Simulation summary

Formula	System	Method	Remark	X-ray absorption cross-section σ at O K-edge peak 1 of 4 [Mb]	O K-edge absorption cross section at the 2nd of 4 peaks [Mb]	O K-edge XAS peak height (absolute cross section, 3rd of 4 peaks) [Mb]	Absolute height of the 4th of 4 oxygen K-edge XAS peaks [Mb]
a-InGaZnO4 (low density, 4.75 g/cc)	O atom (neighbours Zn at 1.91 Å (which has 4 O), Zn at 1.96 Å (4 O), In at 2.09 Å (5 O)), defect-free, melt-quenched sample 2, broadened by 1 eV, energy scale aligned to the experimental peak of ZnO	r²SCAN with a full core hole	not checked against measurements; a learned potential made the glass	0.92	0.64	0.58	0.43